First-principles data

When the etch step (*O)2SiF2 + CF4(g) → (*O)SiF3 + *OCF3 (CF4 breaking the Si-O back bond; once the site has reacted with 1 HF) on amorphous SiO2 slab carrying 4.1 F atoms per nm² of surface (fourfold-coordinated Si, initially 1.56/1.57 Å from its F neighbors and 1.60/1.60 Å from its O neighbors, 1.60 Å bond dissociates, 1.45 nm² simulation cell) is calculated with transition-state theory on r²SCAN+rVV10 (remark: this method missed its lab check on barriers; one patch of a glass that a learned potential made; one site of one small amorphous model; the surface is metastable, as it has a lower form), the log10 of the reaction rate per free site in s⁻¹ from the gas phase at 1 Torr and 25 °C is -46.2, the log10 of the reaction rate per free site in s⁻¹ from the gas phase at 1 Torr and 250 °C is -25.6, the log10 of the reaction rate per free site in s⁻¹ from the gas phase at 1 Torr and 600 °C is -14.4, the log₁₀[k(25 °C)/s⁻¹] for reaction from the adsorbed complex is -40.5, the log₁₀[k(250 °C)/s⁻¹] for reaction from the adsorbed complex is -18.1 and the log₁₀[k(600 °C)/s⁻¹] for reaction from the adsorbed complex is -6.1.

We ran transition-state theory on rev-vdW-DF2//r²SCAN+rVV10 on the ligand transfer F* + SiF3Cl → Cl* + SiF4, which hands Cl to a top Zn atom (originally bonded to 4 F and 1 O) on surface-fluorinated wurtzite ZnO(10-10), θ(F) = 11.9 nm⁻² (1.34 nm² supercell) (remark: r2SCAN+rVV10 missed its lab check on barriers; a higher saddle may lie on the way; other bonds change too; the saddle covers only a later part of the step; the saddle may be that of another motion; the surface is metastable, as it has a lower form) and found that its log10 of the reaction rate per free site (s⁻¹) from the gas at 1 Torr and 150 °C is -4.4, its log10 of the reaction rate per free site (s⁻¹) from the gas at 1 Torr and 250 °C is -3.8, its log10 of the reaction rate per free site (s⁻¹) from the gas at 1 Torr and 350 °C is -3.3, its log10 of the unimolecular rate constant in s⁻¹ at 150 °C, intermediate to transition state is 8.1, its log10 of the unimolecular rate constant in s⁻¹ at 250 °C, intermediate to transition state is 9.1 and its log10 of the unimolecular rate constant in s⁻¹ at 350 °C, intermediate to transition state is 9.8.

When the etch step CF3I(g) → CF3 (on 1 S) + I (on 1 Zn) (CF3I breaking its C-I bond) on zb-ZnS(110), bare (1.22 nm² supercell) is calculated with transition-state theory on HSE06-D3(BJ)//r²SCAN+rVV10 (remark: not checked against measurements), the log10 of the reaction rate per free site (s⁻¹) from the gas at 1 Torr and 25 °C is -25.4, the log10 of the reaction rate per free site (s⁻¹) from the gas at 1 Torr and 250 °C is -13.8, the log10 of the reaction rate per free site (s⁻¹) from the gas at 1 Torr and 600 °C is -7.5, the log10 of the rate coefficient in s⁻¹ for crossing the activation barrier from the adsorbed state, 25 °C is -24.5, the log10 of the rate coefficient in s⁻¹ for crossing the activation barrier from the adsorbed state, 250 °C is -8.6 and the log10 of the rate coefficient in s⁻¹ for crossing the activation barrier from the adsorbed state, 600 °C is -0.1.

We ran transition-state theory on rev-vdW-DF2//r²SCAN+rVV10 on the reaction Si2Cl6(g) → Si2Cl5* + Cl* (dissociative adsorption) at the two atoms of one dimer (bare Si and bare Si) on otherwise Cl-passivated Si(001)-(2 × 1) surface (cell area 2.36 nm²) (remark: r2SCAN+rVV10 missed its lab check on barriers) and found that its log10 of the reaction rate per free site (s⁻¹) from the gas phase at 1 Torr and 400 °C is 1.0, its log10 of the reaction rate per free site (s⁻¹) from the gas phase at 1 Torr and 600 °C is 0.9, its log10 of the reaction rate per free site (s⁻¹) from the gas phase at 1 Torr and 800 °C is 0.8, its log10 of the reaction rate per free site (s⁻¹) from the gas phase at 1 Torr and 1000 °C is 0.8, its log10(kf/s⁻¹) at 400 °C starting from the adsorbed pre-reaction complex is 8.4 and its log10(kf/s⁻¹) at 600 °C starting from the adsorbed pre-reaction complex is 9.3.

We ran transition-state theory on rev-vdW-DF2//r²SCAN+rVV10 on the reaction O-TiCl3* + H2O → O-TiCl2(OH)* + HCl (co-reactant's ligand exchange; following O-H* + TiCl4 → O-TiCl3* + HCl; the grafted Ti is bonded to two O and one OH of the surface) on hydroxylated monoclinic ZrO2(001), with 7.5 bridging OH per nm² (1.07 nm² cell) (remark: r2SCAN+rVV10 missed its lab check on barriers; a lower path may exist; the barrier may be largely the molecule's release from another site) and found that its log10 of the reaction rate per free site (s⁻¹) from the gas phase at 1 Torr and 200 °C is -4.2, its log10 of the reaction rate per free site (s⁻¹) from the gas phase at 1 Torr and 300 °C is -3.3, its log10 of the reaction rate per free site (s⁻¹) from the gas phase at 1 Torr and 400 °C is -2.7, its log10(kf/s⁻¹) at 100 °C starting from the adsorbed pre-reaction complex is -8.5, its log10(kf/s⁻¹) at 200 °C starting from the adsorbed pre-reaction complex is -4.1 and its log10(kf/s⁻¹) at 300 °C starting from the adsorbed pre-reaction complex is -1.2.

When the reaction Co(CO)3(NO) → Co(CO)2(NO)* + CO (neutral ligand's displacement) on hydroxyl-covered α-Al2O3(0001) surface bearing 15.3 bridging OH groups nm⁻² (1.37 nm² supercell) is calculated with transition-state theory on HSE06-D3(BJ)//r²SCAN+rVV10 (remark: not checked against measurements; its electronic state is in doubt), the log10 of the reaction rate per free site in s⁻¹ from the gas at 1 Torr and 100 °C is -8.7, the log10 of the reaction rate per free site in s⁻¹ from the gas at 1 Torr and 200 °C is -6.5, the log10 of the reaction rate per free site in s⁻¹ from the gas at 1 Torr and 300 °C is -5.0, the log10 of the reaction rate per free site in s⁻¹ from the gas at 1 Torr and 400 °C is -4.0, the lg(k/s⁻¹), adsorbed state → TS, at 100 °C is -3.5 and the lg(k/s⁻¹), adsorbed state → TS, at 200 °C is 0.1.

We ran transition-state theory on HSE06-D3(BJ)//r²SCAN+rVV10 on the reaction Ge-H* + InMe3 → Ge-InMe2* + CH4 (ligand exchange on a hydrogen-ended surface) on H-terminated Ge(111) with one H per top-layer Ge atom (1.25 nm² supercell) (remark: not checked against measurements) and found that its log10 of the reaction rate per free site in s⁻¹ from the gas at 1 Torr and 100 °C is -5.8, its log10 of the reaction rate per free site in s⁻¹ from the gas at 1 Torr and 200 °C is -4.6, its log10 of the reaction rate per free site in s⁻¹ from the gas at 1 Torr and 300 °C is -3.7, its log10 of the reaction rate per free site in s⁻¹ from the gas at 1 Torr and 400 °C is -3.1, its lg(k/s⁻¹), adsorbed state → TS, at 100 °C is -0.8 and its lg(k/s⁻¹), adsorbed state → TS, at 200 °C is 1.9.

We ran transition-state theory on r²SCAN+rVV10 on the reaction Si-H* + InMe3 → Si-InMe2* + CH4 (ligand exchange on a hydrogen-ended surface) on (2×1)-reconstructed Si0.5Ge0.5(100) surface with each dimer atom capped by a single hydrogen atom (1.22 nm² supercell) (remark: not checked against measurements; one random arrangement of the alloy) and found that its log10 of the reaction rate per free site in s⁻¹ from the gas at 1 Torr and 100 °C is -7.6, its log10 of the reaction rate per free site in s⁻¹ from the gas at 1 Torr and 200 °C is -6.0, its log10 of the reaction rate per free site in s⁻¹ from the gas at 1 Torr and 300 °C is -4.9, its log10 of the reaction rate per free site in s⁻¹ from the gas at 1 Torr and 400 °C is -4.2, its lg(k/s⁻¹), adsorbed state → TS, at 100 °C is -1.1 and its lg(k/s⁻¹), adsorbed state → TS, at 200 °C is 1.7.

When the etch step CCl4(g) → CCl3 (on 2 Ga) + Cl (on 1 Ga), where the CCl3 is held only through its Cl, with no bond from its C to the surface (CCl4 breaking its C-Cl bond) on bare GaN(10-10) (0.99 nm² cell) is calculated with transition-state theory on HSE06-D3(BJ)//r²SCAN+rVV10 (remark: not checked against measurements; a structure isn't fully relaxed; the path was followed in a higher electronic state), the log10 of the reaction rate per free site in s⁻¹ from the gas phase at 1 Torr and 250 °C is 2.8, the log10 of the reaction rate per free site in s⁻¹ from the gas phase at 1 Torr and 600 °C is 2.6, the log₁₀[k(25 °C)/s⁻¹] for reaction from the adsorbed complex is 1.0, the log₁₀[k(250 °C)/s⁻¹] for reaction from the adsorbed complex is 6.1 and the log₁₀[k(600 °C)/s⁻¹] for reaction from the adsorbed complex is 8.8.

We ran transition-state theory on HSE06-D3(BJ)//r²SCAN+rVV10 on the ligand transfer Cl* + Zn(CH3)2 → CH3* + ZnCl(CH3), which hands CH3 to a top Cu atom (originally bonded to 3 Cl) on CuCl(110) (1.60 nm² cell) (remark: r2SCAN+rVV10 missed its lab check on barriers; a lower path may exist; the products lie above the transition state; the whole slab distorted, so it may not be the real surface) and found that its log10 of the reaction rate per free site (s⁻¹) from the gas at 1 Torr and 150 °C is -2.4, its log10 of the reaction rate per free site (s⁻¹) from the gas at 1 Torr and 250 °C is -1.7, its log10 of the reaction rate per free site (s⁻¹) from the gas at 1 Torr and 350 °C is -1.2, its log10 of the rate coefficient in s⁻¹ for crossing the activation barrier from the adsorbed state, 150 °C is 5.1, its log10 of the rate coefficient in s⁻¹ for crossing the activation barrier from the adsorbed state, 250 °C is 6.7 and its log10 of the rate coefficient in s⁻¹ for crossing the activation barrier from the adsorbed state, 350 °C is 7.9.

We ran transition-state theory on ωB97M-V//r²SCAN+rVV10 on the ligand transfer F* + SiCl3(CH3) → Cl* + SiFCl2(CH3), which hands Cl to a top Zr atom (originally bonded to 6 F) on ZrF4(100) in the β phase (1.54 nm² supercell) (remark: r2SCAN+rVV10 missed its lab check on barriers) and found that its log10 of the reaction rate per free site (s⁻¹) from the gas at 1 Torr and 150 °C is -3.2, its log10 of the reaction rate per free site (s⁻¹) from the gas at 1 Torr and 250 °C is -2.6, its log10 of the reaction rate per free site (s⁻¹) from the gas at 1 Torr and 350 °C is -2.2, its log10 of the rate coefficient in s⁻¹ for crossing the activation barrier from the adsorbed state, 150 °C is 1.1, its log10 of the rate coefficient in s⁻¹ for crossing the activation barrier from the adsorbed state, 250 °C is 3.2 and its log10 of the rate coefficient in s⁻¹ for crossing the activation barrier from the adsorbed state, 350 °C is 4.5.

We ran transition-state theory on RPBE//r²SCAN+rVV10 on the reaction PH3(g) → PH2* + H* (dissociative adsorption; PH2 goes to the Ga atom and H to the As atom) at two bonded surface atoms (bare Ga and bare As) on clean GaAs(110) surface under −1.5% in-plane strain (1.31 nm² supercell) (remark: r2SCAN+rVV10 missed its lab check on barriers) and found that its log10 of the reaction rate per free site in s⁻¹ from the gas at 1 Torr and 400 °C is -6.7, its log10 of the reaction rate per free site in s⁻¹ from the gas at 1 Torr and 550 °C is -4.9 and its log10 of the reaction rate per free site in s⁻¹ from the gas at 1 Torr and 700 °C is -3.7.

When the etch step (*N)SiCl3 + HF(g) → *NH + SiCl3F(g) (HF breaking the last Si-N back bond; once the site has reacted with 2 HCl) on Cl/NH-terminated β-Si3N4(0001) (6.0 Cl/nm², 6.0 NH/nm²) (cell area 1.50 nm²) is calculated with transition-state theory on RPBE//r²SCAN+rVV10 (remark: r2SCAN+rVV10 missed its lab check on barriers; a higher saddle may lie on the way; includes the strain of a crowded layer), the log10 of the reaction rate per free site in s⁻¹ from the gas phase at 1 Torr and 25 °C is -13.9, the log10 of the reaction rate per free site in s⁻¹ from the gas phase at 1 Torr and 250 °C is -7.0 and the log10 of the reaction rate per free site in s⁻¹ from the gas phase at 1 Torr and 600 °C is -3.2.

When the reaction Si2H6 → SiH3* + SiH3* (dissociative adsorption) on Al(111) clean surface (1.10 nm² supercell) is calculated with transition-state theory on RPBE//r²SCAN+rVV10 (remark: r2SCAN+rVV10 missed its lab check on barriers; a lower path may exist), the log10 of the reaction rate per free site in s⁻¹ from the gas at 1 Torr and 100 °C is -15.8, the log10 of the reaction rate per free site in s⁻¹ from the gas at 1 Torr and 200 °C is -11.7, the log10 of the reaction rate per free site in s⁻¹ from the gas at 1 Torr and 300 °C is -9.0 and the log10 of the reaction rate per free site in s⁻¹ from the gas at 1 Torr and 400 °C is -7.1.

We ran transition-state theory on r²SCAN+rVV10 on the reaction H2O → OH* + H* (dissociative adsorption) on Pt(111) clean surface (1.07 nm² supercell) (remark: this method missed its lab check on barriers; its electronic state is in doubt) and found that its log10 of the reaction rate per free site in s⁻¹ from the gas at 1 Torr and 100 °C is -2.0, its log10 of the reaction rate per free site in s⁻¹ from the gas at 1 Torr and 200 °C is -1.1, its log10 of the reaction rate per free site in s⁻¹ from the gas at 1 Torr and 300 °C is -0.5, its log10 of the reaction rate per free site in s⁻¹ from the gas at 1 Torr and 400 °C is 0.0, its lg(k/s⁻¹), adsorbed state → TS, at 100 °C is 1.2 and its lg(k/s⁻¹), adsorbed state → TS, at 200 °C is 3.4.

When the reaction AsH3(g) → AsH2* + H* (dissociative adsorption; AsH2 goes to the In atom and H to the Sb atom) at two bonded surface atoms (bare In and bare Sb) on clean InSb (110) facet (1.80 nm² supercell) is calculated with transition-state theory on rev-vdW-DF2//r²SCAN+rVV10 (remark: r2SCAN+rVV10 missed its lab check on barriers), the log10 of the reaction rate per free site in s⁻¹ from the gas at 1 Torr and 300 °C is -3.0, the log10 of the reaction rate per free site in s⁻¹ from the gas at 1 Torr and 400 °C is -2.1, the log10 of the reaction rate per free site in s⁻¹ from the gas at 1 Torr and 500 °C is -1.4, the lg(k/s⁻¹), adsorbed state → TS, at 300 °C is 3.3, the lg(k/s⁻¹), adsorbed state → TS, at 400 °C is 4.7 and the lg(k/s⁻¹), adsorbed state → TS, at 500 °C is 5.6.

When the reaction Si2H6(g) + H* → Si2H5* + H2(g) (exchange with a surface group; the molecule's Si atom gives one of its own H atoms to the leaving group, and takes the surface's) at a surface Sn atom next to Ge on H/Ge(001)-(2×1) (2.56 nm² supercell) is calculated with transition-state theory on rev-vdW-DF2//r²SCAN+rVV10 (remark: not checked against measurements), the log10 of the reaction rate per free site in s⁻¹ from the gas at 1 Torr and 300 °C is -11.9, the log10 of the reaction rate per free site in s⁻¹ from the gas at 1 Torr and 400 °C is -9.6, the log10 of the reaction rate per free site in s⁻¹ from the gas at 1 Torr and 500 °C is -7.8, the lg(k/s⁻¹), adsorbed state → TS, at 300 °C is -3.6, the lg(k/s⁻¹), adsorbed state → TS, at 400 °C is -1.0 and the lg(k/s⁻¹), adsorbed state → TS, at 500 °C is 1.0.

We ran transition-state theory on r²SCAN+rVV10 on the reaction Si2H6(g) → SiH3* + SiH3* (dissociative adsorption; SiH3 goes to the Ge atom and SiH3 to the Ga atom) at the two atoms of one dimer (bare Ge and bare Ga) on H-terminated Ge(001)-(2×1) except at the reaction site (2.56 nm² supercell) (remark: this method missed its lab check on barriers) and found that its log10 of the reaction rate per free site in s⁻¹ from the gas at 1 Torr and 300 °C is 0.4, its log10 of the reaction rate per free site in s⁻¹ from the gas at 1 Torr and 400 °C is 0.7, its log10 of the reaction rate per free site in s⁻¹ from the gas at 1 Torr and 500 °C is 0.9, its lg(k/s⁻¹), adsorbed state → TS, at 300 °C is 7.4, its lg(k/s⁻¹), adsorbed state → TS, at 400 °C is 8.2 and its lg(k/s⁻¹), adsorbed state → TS, at 500 °C is 8.7.

When the reaction N-AlMe(OiPr)* + NH2 → N-Al(NH2)(OiPr)* + Me (ligand's substitution by a radical; following N-H* + AlMe2(OiPr) → N-AlMe(OiPr)* + CH4; the grafted Al is bonded to one N and one NH2 of the surface) on AlN(10-10) with Al-NH2 and N-H surface groups, one on each top Al and N atom (0.93 nm² supercell) is calculated with transition-state theory on HSE06-D3(BJ)//r²SCAN+rVV10 (remark: not checked against measurements), the log10 of the reaction rate per free site in s⁻¹ from the gas at 1 Torr and 100 °C is -11.3, the log10 of the reaction rate per free site in s⁻¹ from the gas at 1 Torr and 200 °C is -8.4, the log10 of the reaction rate per free site in s⁻¹ from the gas at 1 Torr and 300 °C is -6.4, the log10 of the reaction rate per free site in s⁻¹ from the gas at 1 Torr and 400 °C is -5.1, the lg(k/s⁻¹), adsorbed state → TS, at 100 °C is -5.4 and the lg(k/s⁻¹), adsorbed state → TS, at 200 °C is -1.7.

We ran transition-state theory on rev-vdW-DF2//r²SCAN+rVV10 on the reaction O-GaEt2* + N2O → O-GaEt(OEt)* + N2 (oxidant's insertion; following O-H* + GaEt3 → O-GaEt2* + C2H6; the grafted Ga is bonded to one O and one OH of the surface) on hydroxylated beta-Ga2O3 (010) surface with 5.8 terminal and 5.8 bridging OH groups per square nanometre (1.37 nm² supercell) (remark: not checked against measurements) and found that its log10 of the reaction rate per free site in s⁻¹ from the gas at 1 Torr and 100 °C is -17.9, its log10 of the reaction rate per free site in s⁻¹ from the gas at 1 Torr and 200 °C is -13.4, its log10 of the reaction rate per free site in s⁻¹ from the gas at 1 Torr and 300 °C is -10.5, its log10 of the reaction rate per free site in s⁻¹ from the gas at 1 Torr and 400 °C is -8.4, its lg(k/s⁻¹), adsorbed state → TS, at 100 °C is -11.5 and its lg(k/s⁻¹), adsorbed state → TS, at 200 °C is -6.3.

When the reaction H2 → H* + H* (dissociative adsorption) on bare monoclinic WO3(001) (1.08 nm² cell) is calculated with transition-state theory on RPBE//r²SCAN+rVV10 (remark: r2SCAN+rVV10 missed its lab check on barriers), the log10 of the reaction rate per free site in s⁻¹ from the gas at 1 Torr and 100 °C is -16.3, the log10 of the reaction rate per free site in s⁻¹ from the gas at 1 Torr and 200 °C is -12.2, the log10 of the reaction rate per free site in s⁻¹ from the gas at 1 Torr and 300 °C is -9.6 and the log10 of the reaction rate per free site in s⁻¹ from the gas at 1 Torr and 400 °C is -7.7.

We ran transition-state theory on rev-vdW-DF2//r²SCAN+rVV10 on the reaction N-H* + BCl3 → N-BCl2* + HCl (first ligand exchange) on TiN(111) capped by a complete NH layer occupying the next N layer's sites (0.93 nm² supercell) (remark: r2SCAN+rVV10 missed its lab check on barriers) and found that its log10 of the reaction rate per free site in s⁻¹ from the gas at 1 Torr and 100 °C is 1.8, its log10 of the reaction rate per free site in s⁻¹ from the gas at 1 Torr and 200 °C is 1.8, its log10 of the reaction rate per free site in s⁻¹ from the gas at 1 Torr and 300 °C is 1.8, its log10 of the reaction rate per free site in s⁻¹ from the gas at 1 Torr and 400 °C is 1.9, its lg(k/s⁻¹), adsorbed state → TS, at 100 °C is 4.5 and its lg(k/s⁻¹), adsorbed state → TS, at 200 °C is 6.3.

When the reaction GaCl3(g) → GaCl2* + Cl* (dissociative adsorption) at the two atoms of one dimer (bare As and bare As) on clean AlAs(001)-c(4×4)β surface (the dimer sits at the centre of its block, 1.28 nm² lateral cell) is calculated with transition-state theory on r²SCAN+rVV10 (remark: this method missed its lab check on barriers), the log10 of the reaction rate per free site (s⁻¹) from the gas phase at 1 Torr and 400 °C is -3.7, the log10 of the reaction rate per free site (s⁻¹) from the gas phase at 1 Torr and 550 °C is -2.6, the log10 of the reaction rate per free site (s⁻¹) from the gas phase at 1 Torr and 700 °C is -1.9, the log10(kf/s⁻¹) at 400 °C starting from the adsorbed pre-reaction complex is 0.8, the log10(kf/s⁻¹) at 550 °C starting from the adsorbed pre-reaction complex is 3.0 and the log10(kf/s⁻¹) at 700 °C starting from the adsorbed pre-reaction complex is 4.5.

We ran transition-state theory on RPBE//r²SCAN+rVV10 on the ligand transfer F* + SiHCl(CH3)2 → Cl* + SiHF(CH3)2, which hands Cl to a top Sn atom (originally bonded to 5 O and 1 F) on fluorinated rutile SnO2(110) (9.3 F/nm²) (1.29 nm² supercell) (remark: r2SCAN+rVV10 missed its lab check on barriers; a lower path may exist; sensitive to the slab's thickness) and found that its log10 of the reaction rate per free site (s⁻¹) from the gas at 1 Torr and 150 °C is -21.1, its log10 of the reaction rate per free site (s⁻¹) from the gas at 1 Torr and 250 °C is -17.0 and its log10 of the reaction rate per free site (s⁻¹) from the gas at 1 Torr and 350 °C is -14.1.